Simulation summary

When Ag-segregated Mo(110)/TiN(001) coincidence interface (one solute per 0.84 nm² of interface, lattice-matched at 12:10 surface cells with a 26.2° twist, mismatch strain of -1.9% and -4.1% taken up by TiN) is calculated with r²SCAN (remark: not checked against measurements; an idealized interface, with no sites tried inside the TiN; the fracture surfaces are metastable), the surface segregation energy E_seg^surf relative to substitution in bulk Mo, solute on the Mo fracture surface (negative if bound) is -2.42 eV.
When an In atom (neighbours O at 2.06, 2.11, 2.13 and 2.17 Å; H at 1.89 Å; nearest metal Zn at 2.99 Å; 1.89 Å from the defect) at an O vacancy holding one H (charge +1; as H on metal; the missing O was bonded to 3 In and 1 Zn; nearest metals In at 2.1 Å, In at 2.2 Å, In at 2.6 Å, Zn at 3.3 Å and In at 3.4 Å) in amorphous In-Zn mixed oxide with a molar In-to-Zn ratio of 5:1 is calculated with LAK on r2SCAN geometries (remark: such values missed their lab check, which had only other elements; a learned potential made the glass), the ¹¹⁵In NQCC (C_Q) is 237 MHz and the electric field gradient asymmetry parameter is 0.38.
We ran HISS on Li on Ga's site next to Zn on Ga's site in wurtzite GaN in P63mc (net spin 1 μB at charge 0 and 2 μB at charge -1, in a metastable form at charge 0) (remark: may be a broken-symmetry spin state; this method missed its lab check) and found that its acceptor ionization energy (0/-) is 0.76 eV and its (0/-) defect level below the bottom of the conduction band is 3.30 eV.
When the La-Nb pair (La_Hf–Nb_Hf) in monoclinic HfO2 in P21/c (charge -1, spin 1/2, about C1 symmetry, nucleus: O with 3 Hf at 2.07 to 2.32 Å, 1 Nb at 2.27 Å and 1 O at 2.37 Å, 2.27 Å from the atom with the most spin) is calculated with DD-PBE0 on HSE06 geometries, the isotropic part of the ¹⁷O hyperfine tensor is 0.00 MHz, the ¹⁷O anisotropic HFCC A_aniso (A∥ = A_iso + 2A_aniso) is -3.02 MHz and the spin density integrated over the atom's Voronoi cell is 0.028 electrons.
We ran r2SCAN+rVV10 on the band of the Hf-O stretch of OH bonded to Hf (the higher in wavenumber of 2 such; one mode per cell) at the reacting site after the step O-HfCl2(OH)* + H2O → O-HfCl(OH)2* + HCl (earlier: HfCl4 binds at O-H and loses Cl as HCl, then H2O replaces the grafted group's Cl with OH, releasing HCl) on α-cristobalite SiO2(101) with 4.9 single silanols per nm² (1.6 nm² cell) (remark: such values missed their lab check in r2SCAN+rVV10; the product may have lower forms; less sure, as it couples to atoms that were held) and found that its harmonic vibrational frequency is 717 cm-1 and its harmonic wavenumber after deuteration (H → D) is 694 cm-1.
When an In atom (neighbours O at 2.06, 2.09, 2.18, 2.24 and 2.28 Å; nearest metal Ga at 3.03 Å; 2.2 Å from the defect) at an O vacancy with one H 3.9 Å away (charge 0; as H on metal; the missing O was bonded to 1 In and 2 Ga; the metals nearest to the vacant site are Ga at 1.4 Å, In at 2.2 Å, In at 2.5 Å, In at 2.6 Å and In at 3.6 Å) in amorphous In-Ga mixed oxide with a molar In-to-Ga ratio of 3:1 is calculated with LAK on r2SCAN geometries (remark: a learned potential made the glass; this form is never the stable one in HSE06), the l = 0 component of the spin population in the atom's PAW augmentation sphere is 0.014 electrons, the np↑ − np↓ within the atomic PAW sphere is 0.018 electrons and the d-orbital spin population in the atom's PAW sphere is 0.008 electrons.
When wurtzite-type ZnO with cadmium substituted on 25% of the cation sites ((0001) film, +3% biaxial strain, Zn36Cd12O48 SQS cell, homogeneous polarization switching via the h-BN-like structure) is calculated with DFT-LDA (remark: not checked against measurements), the ferroelectric switching energy barrier is 112.6 meV per formula unit, the energy difference between the reversed and initial states at fixed dopant positions is 0.6 meV per formula unit and the Ps along c (ΔP/2) is 67.6 μC/cm².
When Ni(tmeda)Cl2* + AlCl3* → Ni(tmeda)Cl* + AlCl4* on the Al-terminated NiAl(100) surface (tmeda: tetramethylethylenediamine) is calculated with harmonic transition-state theory on optB88-vdW//rev-vdW-DF2 (remark: the same calculation in rev-vdW-DF2 missed its lab check on barriers), the base-10 logarithm of the per-site forward rate constant in s⁻¹ at 200 °C and unit coverages is 10.0, the base-10 logarithm of the per-site forward rate constant in s⁻¹ at 300 °C and unit coverages is 10.4, the base-10 logarithm of the per-site forward rate constant in s⁻¹ at 400 °C and unit coverages is 10.7 and the log10 of the reverse rate constant in s⁻¹ at 300 °C, per site at unit coverages is 11.7.
When Si dangling bond back-bonded to two Si and one O near the HfSiO4/Si(001) interface (0.6 Å into the Si from interface 2, the lower (001) face of Si against HfSiO4, total charge 0, reaction: Si-H + HF → Si-F + H2) is calculated with HSE (remark: one path at one site in one model; an end point may not be fully relaxed; the path dips below its start; not checked against measurements), the energy of reaction (final minus initial state) is -0.71 eV.
We ran DD-PBE0 on HSE06 geometries on Mn at the Ti position (Mn_Ti) in tetragonal SrTiO3 in I4/mcm (charge 0, spin 3/2, about C1 symmetry, nucleus: Ti with 6 O at 1.87 to 2.04 Å, 3.87 Å from the atom with the most spin, mean of 3 alike) (remark: hardly checked against measurements for such a metal; some of the distortion may be the host's own; its structure isn't quite that of the measured centre) and found that its A_iso(⁴⁷Ti) is 0.87 MHz and its ⁴⁷Ti anisotropic hyperfine coupling b (A∥ = a + 2b) is 0.04 MHz.
We ran HISS on Si on Hf's site near the interface of monoclinic HfO2(001) on amorphous SiO2 (d = 5.8 Å from interface 1 into the monoclinic HfO2 layer, site with 7 O nearest neighbours) (remark: one site in one model; a metastable level in HSE06; includes a wider rearrangement of the stack; involves a charge at which the stack's own anions bond to each other; its depth differs with its charge; the same calculation in HSE06 missed its lab check) and found that its (+2/+1) charge transition level above the VBM of monoclinic HfO2 is 1.88 eV.
We ran r2SCAN+rVV10//rev-vdW-DF2 on SiHCl3* → SiHCl2* + Cl* on the Ni/Si-terminated NiSi(010) surface (lattice parameters b < a < c) (remark: not checked against measurements) and found that its reaction energy for separately adsorbed reactants and products is -0.68 eV.